Calculated properties

compound, space group, case, functional, remark, mean electron mass [electron masses]
beta-Ge3N4, "P63/m, hexagonal", -, r2SCAN+rVV10, -, 0.26
LaAlTe3, "P3m1, trigonal", -, PBE+D3(BJ), -, 0.17
Pb2ZrSnO6, P4/mmm, -, PBEsol, -, 0.29
half-Heusler TaFeSb, -, +3% uniaxial deformation along [110], PBE, -, 0.35
TiMoN2O2, "C2/m, monoclinic", biaxially strained by +0.5% in the (010) plane, GLLB-SC, -, 1.19
La3YO6, P3m1, -1% uniaxial strain along [1-100], revPBE, doubtful, 1.71
ordered Cd0.6Zn0.4Se, "R3m, rhombohedral", "(11-20) biaxial strain, ε_∥ = +1.5%, ε_⊥ = 0", r2SCAN, -, 0.10
PbZnSeTe, "P3m1, trigonal", -, mBJ, -, 0.41